Task: estimate the HSE06+D3 result for a nanosheet of zirconium disulphide (R3̄m) (5 layers thick).
Answer: cleavage energy 0.24 J/m²

Task: estimate the r2SCAN+D3(BJ) result for a nanosheet of ordered Hf₀.₂₅Zr₀.₇₅Se₂ (R3̄m) (2 layers thick).
Answer: cleavage energy 0.33 J/m²

Q: What does rVV10 give for a nanosheet of Hf₃TiS₂Se₆ (C2/m) (1-layer slab)?
A: The cleavage energy is 0.38 J/m².

Q: What does rev-vdW-DF2 give for a nanosheet of AgSeO₃ (P1̄) (1-layer slab)?
A: The cleavage energy is 0.31 J/m².

Q: What does rVV10 give for a sheet of AuAsTe (Pca21) (2 layers)?
A: The cleavage energy is 0.50 J/m².

Q: What does r2SCAN+D3(BJ) give for a nanosheet of ordered GaTe₀.₅Se₀.₅ (C2/m) (2 layers thick)?
A: The cleavage energy is 0.26 J/m².

Task: estimate the r2SCAN+D4 result for a nanosheet of ordered Sb₂S₀.₅Te₂.₅ (Cm) (3 layers thick).
Answer: cleavage energy 0.25 J/m²

Q: What does rev-vdW-DF2 give for a sheet of MnGa2S4 (R3m) (2 layers)?
A: The cleavage energy is 0.40 J/m².